DFT results

LDA predicts that tetragonal ZnAl2SnAs4 (I-42m) (remark: without LO-TO splitting) has a highest optical phonon frequency at Γ of 365 1/cm.

r2SCAN+rVV10 gives CoI3 (R-3) (at 6 GPa) a ΔV/V of -15.68 %.

HSE06 gives orthorhombic Al2In2PAsSb2 (Fmm2) (+2% uniaxial strain along [100], other dimensions held) (remark: without LO-TO splitting) a highest optical phonon frequency at Γ of 349 1/cm.

HSE06 gives tetragonal LaYGa2 (P4/mmm) a C13 of 46.08 GPa, a C33 of 96.17 GPa, a C44 of 51.41 GPa, a Poisson's ratio (Voigt–Reuss–Hill average) of 0.255, a polycrystalline longitudinal elastic wave velocity vl of 4.214 km/s and a polycrystalline transverse sound velocity of 2.416 km/s.

LDA gives zinc-blende GaAs (F-43m) (+2.25% shear strain between [110] and [001]) a strain energy of 2.007 meV per atom and a shear stress of 1.278 GPa.

HSE12 gives orthorhombic TiRhPdAg (Pmmm) (on the lattice of ZrRhPdAg) a lowest zone-center optical phonon frequency (negative if imaginary) of -113.0 1/cm.

LDA (VWN) predicts that RhPb2 (Fm-3m) (remark: doubtful) has a N(E) within ~0.4 eV of EF of 0.573 states/eV per atom.

HSE06 gives ScMnNiPt (F-43m) a net spin moment of 1.45 μ_B/atom.